DFT results

rev-vdW-DF2 predicts that the band of the scissor of OH2 bonded to La (one mode per cell) at the reacting site before the step La-O-H* + HfCl4 → La-O-HfCl3* + HCl (earlier: LaCp3 binds at O-H and loses Cp as CpH, then H2O replaces the grafted group's Cp with OH, releasing CpH (twice)) on α-cristobalite SiO2(101) surface with 4.9 single silanol groups per nm² (1.6 nm² cell) (remark: such values missed their lab check in r2SCAN+rVV10; other bonds also changed, which the equation doesn't show) has a harmonic vibrational wavenumber ν̃ of 1606 1/cm.